First-principles data

DFT-PBEsol run on Cd6LaSc (P4/mmm), +1.6% biaxial strain in the (001) plane finished: density of states N(E) averaged over approximately EF ± 0.2 eV = 0.410 states/eV per atom, strain energy per atom = 1.692 meV/atom, mean in-plane stress (negative in compression) = 0.853 GPa